Computed values

tetragonal GeSeY (#129)
functional: DFT-r2SCAN
Im ε_inter at ħω = 3 eV: 5.3
Im ε_inter at ħω = 5 eV: 6.9

orthorhombic Ca2In (#62)
functional: DFT-r2SCAN
Im ε_inter at ħω = 3 eV: 5.4
Im ε_inter at ħω = 5 eV: 3.6

monoclinic Ca2LaSrTe4 (#10)
functional: r²SCAN+rVV10
Im ε_inter at ħω = 0.5 eV: 0.11
Im ε_inter at ħω = 0.75 eV: 0.80
Im ε_inter at ħω = 1 eV: 1.1
Im ε_inter at ħω = 1.25 eV: 1.5
Im ε_inter at ħω = 1.5 eV: 1.1
Im ε_inter at ħω = 2 eV: 0.46

Ca4Pt7Ge6 (Im-3m)
functional: DFT-r2SCAN
Im ε_inter at ħω = 0.5 eV: 67
Im ε_inter at ħω = 0.75 eV: 77
Im ε_inter at ħω = 1 eV: 33
Im ε_inter at ħω = 1.25 eV: 29
Im ε_inter at ħω = 1.5 eV: 28
Im ε_inter at ħω = 2 eV: 21